Computed values

Crystal	System	Theory	Remark	Result
reaction of [Zn(H2O)6]²⁺ with C3H3NS in water to give [Zn(C3H3NS)(H2O)5]²⁺ and H2O	ligand, in any protonation state: thiazole	PBE0-D3(BJ)/SMD//B3LYP-D4 with 12 explicit outer waters	the same calculation in ωB97M-V/SMD missed its lab check; the method's mean absolute error on like measurements is 2.2 log units	base-10 logarithm of the binding constant K at 25 °C 3.8
Si(100)-(2×1) with coadsorbed NH2 and H (one pair per dimer, all NH2 along one edge of the dimer row)	band of the antisymmetric Si-C stretch of CH3 bonded to Si (mixed with the rock of CH3 bonded to Si; 2 modes per cell) at the reacting site after the step N-H* + SiMe3(NMe2) → N-SiMe3* + HNMe2, in-plane cell area of 1.2 nm²	r2SCAN+rVV10	not checked against measurements; this method's intensities are noisy on Si and Ge, and weak ones by twofold or more; the product may have lower forms	IR intensity per cell from the dynamic dipole normal to the surface 0.9 km/mol
rutile TiO2–HfO2 with (100) superlattice ordering	5/1 cation-layer stacking, stress-free, P2 symmetry, ideal rutile axes	r2SCAN+rVV10	this method missed its lab check; the rutile cell can't hold a distortion that may lower it; functionals disagree on whether it's polar; the cell is polar, so this may be a frozen ferroelectric's response; undoped rutile TiO2 comes out much too soft	soft phonon frequency for polarization along a 147 cm-1; polar soft-mode frequency ωSM along b 136 cm-1; soft phonon frequency for polarization along c 60 cm-1; ratio of the soft-mode dielectric strength to the ionic permittivity along a 0.35; soft-mode fraction of the ionic dielectric constant along b 0.21; relative weight of the soft mode in the phonon part of the permittivity (E ∥ c) 0.27
gas-phase dissociative electron attachment e⁻ + SiH2(OMe) → SiH2 + OCH3⁻	-	r2SCAN-D4//ωB97X-D3(BJ)	not checked against measurements	thermochemical onset at 0 K 2.45 eV
amorphous HfO2 with 6.7 OH per nm²	tetrakis(ethylmethylamido)hafnium adsorbed on a full inhibitor layer of bis(dimethylamino)dimethylsilane (bound by SiMe2(NMe2)2 + H* → SiC4H12N* + C2H7N; 1.7 per nm²), 1.19 nm² cell	transition-state theory on ωB97M-V//r2SCAN+rVV10	not checked against measurements; one patch of a glass that a learned potential made; with estimated vibrations	Arrhenius parameter Ea of molecular desorption at 250 °C 1.06 eV; lg(k_des/s⁻¹), molecular desorption, T = 150 °C 7.8; lg(k_des/s⁻¹), molecular desorption, T = 250 °C 10.2; lg(k_des/s⁻¹), molecular desorption, T = 350 °C 11.8
gaseous Al(CH2SiMe3)Cl2	name: dichloro(trimethylsilylmethyl)aluminium	PBE0-D3(BJ)//ωB97X-D3(BJ)	-	ionisation energy (vertical) 9.70 eV
densified glassy SiO2	one CO2 molecule, passing through a ring of 9 Si and 9 O at one periodic cell's bottleneck, centred 1.95 Å from the nearest atom of the undisturbed structure, closest contact 2.35 Å between C of the gas and O of the glass	rev-vdW-DF2 on r2SCAN+rVV10 geometries	not checked against measurements; the glass is a bond-switching model	Ea for permeation (highest transition state on the easiest route through the glass vs. the free gas) 1.53 eV; activation energy for diffusion, from the most stable site to the top of the easiest path through the glass 1.67 eV
decomposition CH2NC(CH3)NCH2* → CH2NC(CH3)NCH* + H* over Ni-terminated δ-Ni2Si(100), indexed with b < a < c	-	r2SCAN+rVV10//rev-vdW-DF2	not checked against measurements	reaction energy for separately adsorbed reactants and products 0.49 eV